## ordered Sn0.5Ge0.5O2 [#65], +1.5% biaxial strain in the (001) plane
DFT-r2SCAN results
energy relative to the unstrained structure: 4.998 meV/atom
direction-averaged in-plane stress σ_ip (positive for tension): 5.252 GPa